Calculated properties

transition-state theory on CCSD(T)//PBE0-D3(BJ) with Lindemann falloff predicts that the gas-phase reaction Hacac → CH3C(O)CHCCH2 + H2O (Hacac: acetylacetone (enol)) (remark: the same calculation in ωB97M-V missed its lab check on main-group rates) has a base-10 logarithm of the reaction rate constant in s⁻¹ at 300 °C in N$_{2}$ at 100 Pa of -21.3. r2SCAN on r2SCAN+rVV10 geometries predicts that one Kr atom in amorphous Si-O-C network in which 9% of the atoms are C and none are H (model stoichiometry Si$_{42}$C$_{10}$O$_{64}$) (one amorphous cell, at its Si10C1O9 ring bottleneck, nearest atom 2.31 Å from the center in the gas-free matrix, minimum penetrant–matrix distance Kr–O 2.62 Å) (remark: not checked against measurements; the glass is a bond-switching model) has a permeation barrier (highest point on the lowest-barrier path through the glass, relative to the free gas) of 1.63 eV and a migration barrier from the lowest-energy site to the highest saddle point on the most favorable path through the glass of 1.73 eV. r2SCAN on r2SCAN+rVV10 geometries predicts that a C atom (in C3H8Si; bonded to 2 H and Si) of the adsorbed product of the step O-SiMe3* + H → O-SiMe2(CH2)* + H2 (earlier: SiMe3(NMe2) binds at O-H and loses NMe2 as HNMe2) on (101) face of alpha-cristobalite SiO$_{2}$ carrying 4.9 hydroxyls per square nanometre as single silanols (θ = 0.61 nm⁻²) (remark: the product may have lower forms) has a ground-state q$_{Bader}$(C) of -0.84 e and a C local magnetic moment (spin part, ground state) of 0.44 μ_B. DFT (r2SCAN) predicts that the Ti_Al + O_i defect complex in Al (Fm$\bar{3}$m, no. 225) (108-site cell, d$_{pair}$ = 4.33 Å, 1 host neighbor in common, CN(O–Al) = 4) (remark: not checked against measurements; the interaction reaches far, so further shells and periodic images may matter) has a binding energy E$_{b}$ (positive values indicate an attractive interaction) of 0.096 eV.